Q: What does r2SCAN give for the (11-20) surface of BaLaTe2 in R-3m (11.6 Å film)?
A: The mean distance to the nearest neighbour is 3.241 Å, the distance between the film's outermost nuclei is 9.537 Å and the shortest distance between two atoms is 3.082 Å.

Q: What does GAM give for Au substituting for Cu in Sc4AgCu in P4/mmm (1 in 4)?
A: The density of states within about 0.4 eV of the Fermi level is 1.512 states/eV per atom, the net spin moment of the cell is 0.016 μB and the largest spin moment on one atom is 0.011 μB.

Task: estimate the HSE06 result for neutral Va_Sc (16-fold site) in monoclinic Sc3Ni7P4 in C2/m, monoclinic (28-atom cell).
Answer: density of states within about 0.4 eV of the Fermi level 0.394 states/eV per atom

Task: estimate the N12 result for the (110) surface of LaIr2Al3 in Cmcm (12.3 Å film).
Answer: work function 2.98 eV

Task: estimate the PBEsol result for Pb_Si in C54-TiSi2 (1 in 24).
Answer: substitution energy 2.59 eV

Q: What does HSE06 give for the (10-10) surface of LiInSe2 in R-3m (6.7 Å film)?
A: The calculated smallest direct gap is 2.143 eV.
In experiments on bulk LiInSe2 (Pna21), the band gap is 2.83 eV (298 K).

Q: What does r2SCAN give for neutral Va_Pd (next to 6 Cu and 6 Pd) in tetragonal Pd5Cu4 in I4/mmm, tetragonal (27-atom cell)?
A: The mean outward shift of the defect site's first shell of neighbours is -0.035 Å and the largest shift of a host atom is 0.260 Å.

Task: estimate the HSE06 result for an atomically thin sheet of ordered Hf0.5Zr0.5SSe (remark: doubtful).
Answer: electron affinity 4.84 eV

Q: What does MACE-MPA-0 (machine-learned potential) give for Hf2ZrTiN2 in Amm2?
A: The energy of formation is -1.27 eV per atom.

Q: What does HSE06 give for rhombohedral Ti4Ru(11-20) surface in R-3m, rhombohedral (4.4 Å film)?
A: The density of states within about 0.2 eV of the Fermi level is 1.045 states/eV per atom.

Task: estimate the r2SCAN result for cubic BAs(1 1 0) surface in F-43m, cubic (11.8 Å film).
Answer: electron affinity 4.89 eV

Task: estimate the r2SCAN+rVV10 result for monoclinic La2Ni2Ga(0 1 0) surface in C2/c, monoclinic (11.0 Å film).
Answer: density of states within about 0.2 eV of the Fermi level 0.761 states/eV per atom